First-principles data

SiHCl₃ on fluorinated α-Al₂O₃(0001) with 15.3 bridging F/nm², undissociated, 0.73 molecules/nm² | RPBE-D3//r2SCAN+rVV10 (remark: not checked against measurements) | adsorption energy (negative if bound): -0.32 eV
InGaZnO₄ (amorphous), In atom (with a share of the trapped electrons; neighbours O at 2.11, 2.13, 2.27 and 2.56 Å; nearest metal In at 2.94 Å; 3.6 Å from the defect) at interstitial H (charge -1; as a hydroxyl; nearest metals Zn at 2.2 Å, Ga at 2.2 Å, Ga at 2.6 Å, Zn at 2.8 Å and In at 3.1 Å) | r2SCAN ΔSCF (remark: not checked against measurements; a learned potential made the glass; metals trap two of the electrons, and in HSE06 such forms are almost never as stable as charge +1; includes a lasting rearrangement of the glass; without the cell's charged background, about 0.2 eV higher per unit of positive charge) | In 3d core-level binding energy shift relative to the In average in the defect-free film: -0.31 eV
monoclinic HfO₂ (P21/c) with uncompensated O vacancies on 4.69% of O sites, Hf₃₂O₆₁ cell at its equilibrium lattice parameters | r2SCAN+rVV10 | Born effective charge Z* of Hf (average): 5.02 e | Born effective charge Z* of O (average): -2.63 e
fragmentation of an isolated Pt(CO)₂ molecule into Pt(CO)⁻ and CO upon electron attachment | B2GP-PLYP-D3(BJ)//ωB97X-D3(BJ) (remark: not checked against measurements) | thermochemical threshold Eth(0 K): 0.95 eV